{"formula": "fluorinated wurtzite ZnO(10-10), with 11.9 F per nm²", "case": "surface Zn atom (bonded to 3 F and O, and to Cl of the adsorbate; 1.3 Å below the adsorbate-free surface's top heavy atom) beside reacted AlMe2Cl (split into C2H6Al (on F, O and Zn) and Cl (on Zn)), coverage 0.75 per nm²", "xc": "HSE06 ΔSCF on r2SCAN+rVV10 geometries", "remark": "its lab check passed, but had no case like this; the surface is metastable, as it has a lower form; other products may be lower", "Zn 2p3/2 binding energy shift relative to the substrate peak [eV]": 0.54}